Computed values

| Compound | Space group | System | Method | Remark | Defect formation energy [eV] |
|---|---|---|---|---|---|
| InGa2AlP4 | P3m1 | neutral Ga vacancy (site 1 of 2), 32-atom cell, from the pure elements | rSCAN | doubtful: it includes the strain energy of another functional's geometry | 4.59 |
| V$_6$AlSn | Pm$\bar{3}$, no. 200 | neutral missing Al atom, pure-element reservoirs, 32-atom supercell | PBEsol | - | 4.13 |